Simulation summary

crystal & space group & functional & ε_2 at 0.5 eV excluding the intraband (Drude) term & ε_2 at 0.75 eV excluding the intraband (Drude) term & ε_2 at 1 eV excluding the intraband (Drude) term & ε_2 at 1.25 eV excluding the intraband (Drude) term & ε_2 at 1.5 eV excluding the intraband (Drude) term & ε_2 at 2 eV excluding the intraband (Drude) term \\
\hline
CuPtSr3 & P21/m & r2SCAN & 34 & 22 & 19 & 16 & 11 & 10 \\
Hf3N6YZr2 & C2/m & r2SCAN & 64 & 58 & 54 & 25 & 12 & 4.3 \\